compound	symmetry	case	method	remark	Ru-O bond length (most elongated bond of this type) under a tensile strain of 0% [Å]	Ru-O bond length (most elongated bond of this type) under a tensile strain of 1% [Å]	Ru-O bond length (most elongated bond of this type) under a tensile strain of 2.5% [Å]	Ru-O bond length (most elongated bond of this type) under a tensile strain of 5% [Å]	Ru-O bond length (most elongated bond of this type) under a tensile strain of 7.5% [Å]	Ru-O bond length (most elongated bond of this type) under a tensile strain of 10% [Å]
RuO₂ (ruthenia)	P4₂/mnm	rutile-type structure, in tension along [100], other stresses relaxed	r2SCAN	run without spin, though a magnetic state lies lower at the highest stress	1.934	1.936	1.939	1.946	1.955	1.967